SrPbMo2O8 in I-4 was studied in HSE06, where its cell volume per atom equals 15 Å³/atom.
B7NP6 in R3m was studied in MACE-MPA-0 (machine-learned potential), where its formation enthalpy equals -0.3 eV per atom.
Pb3O4 (lead(II,IV) oxide) in Pbam was studied in mBJ, where its calculated VBM–CBM gap equals 1.8 eV. Experiment gives Pb3O4 (red lead, P42/mbc) a band gap of 2.25 eV.
MgZn2S3 in P-3m1 was studied in HSEsol, where its calculated smallest valence-to-conduction band gap at the same k-point equals 1.418 eV.
Within DD-r2SCANH, Xe (xenon) in Fm-3m is found to have a calculated VBM–CBM gap of 10.1 eV. Experimentally, Xe (solid) has a band gap of 9.3 eV (solid, at zero pressure).
Within MS0, Pb2SnZnS4 in Pm (external pressure of 4 GPa) is found to have an electron effective mass of 0.46 m_0.
Within rVV10, ordered MoTiS1.5Te2.5 in P3m1 is found to have a mean density of states in a window of roughly ±0.4 eV centred on EF of 0.496 states/eV per atom.
SrAuAs in P-6m2 (external pressure of 2 GPa) was studied in PBEsol, where its mean density of states in a window of roughly ±0.2 eV centred on EF equals 0.156 states/eV per atom.
Ti6RuGa2 in P-62m was studied in r2SCAN+rVV10, where its formation enthalpy equals -0.4 eV per atom.
Within OFR2, V2Pt3 in Immm (under biaxial strain of +3% in the (100) plane) is found to have a mean density of states in a window of roughly ±0.2 eV centred on EF of 0.843 states/eV per atom.
Within HSE12s, HfFe2Pd9 in P4/mmm (under biaxial strain of -1% in the (110) plane) is found to have a calculated VBM–CBM gap of 0.0 eV.
Within r2SCAN, LuAsSb in P4/nmm is found to have a formation enthalpy of -0.8 eV per atom.